Computed values

| formula | system | functional | remark | result |
|---|---|---|---|---|
| zinc-blende BN | vacancy–Si complex (VB–SiB), charge -2, Cs symmetry | r2SCAN meta-GGA | - | length of the shortest Si–N bond at the defect center 1.601 Å; total spin magnetic moment 0 μ_B |
| clean Co(0001) | Si atom (in C5H16NSi2; bonded to N and 3 C) of reacted SiMe3(NHSiMe3) (split into C5H16NSi2 (on Co) and CH3 (on Co)), coverage 0.68 per nm² | r2SCAN+rVV10 | other products may be lower | silicon–nitrogen bond length 1.78 Å; shortest Si–C bond 1.86 Å; maximum Si–C bond length 1.87 Å; perpendicular height above the outermost heavy atom of the adsorbate-free substrate 3.6 Å |
| SiO2(10-10) (α-quartz) hydroxylated with 7.6 vicinal silanols per nm² | Si atom (in C5H16NSi, which has no bond to the surface; bonded to N and 3 C) of reacted SiMe3(NMe2) (turned into C5H16NSi (with H from the slab, with no bond to the surface)), coverage 0.76 per nm² | r2SCAN+rVV10 | other products may be lower | silicon–nitrogen bond length 1.83 Å; shortest Si–C bond 1.85 Å; maximum Si–C bond length 1.86 Å; perpendicular height above the outermost heavy atom of the adsorbate-free substrate 2.9 Å |
| GaN | vacancy–Si complex (VGa–SiGa), charge -2, C1 symmetry | r2SCAN meta-GGA | the defect has a further local mode, which wasn't calculated | length of the shortest Si–N bond at the defect center 1.688 Å; total spin magnetic moment 0 μ_B |